1. TiRuAgAl (I-4m2): AM05 (remark: doubtful: it includes the strain energy of another functional's geometry) E_f -0.27 eV/atom
2. TiCu2Al (P4mm), neutral Ti vacancy (site 3 of 3), 48-atom cell: r2SCAN meta-GGA mean radial displacement of the defect's first coordination shell (positive outward) -0.086 Å, maximum host-atom displacement 0.256 Å
3. Zr4CN (I41md), (110) surface, 5.4 Å film: GGA-PBEsol DOS within ~0.2 eV of E_F 0.889 states/eV per atom
4. cubic Ba1 O6 Se1 Sr1 Zn1 (F-43m): HSEsol electron effective mass 0.24 m_e